Q: What does r2SCAN give for cubic silicon carbide in F-43m, No. 216 (under a constant hydrostatic pressure of 8 GPa, in tension along [100], other stresses relaxed, stress and strain counted from the hydrostatic state)?
A: The strain enthalpy (at 1% tensile strain) is 1.1 meV/atom, the strain enthalpy (at 2.5% tensile strain) is 7.1 meV/atom, the strain enthalpy (at 5% tensile strain) is 28.9 meV/atom, the strain enthalpy (at 7.5% tensile strain) is 65.8 meV/atom, the strain enthalpy (at 10% tensile strain) is 118.1 meV/atom and the strain enthalpy (at 12.5% tensile strain) is 185.6 meV/atom.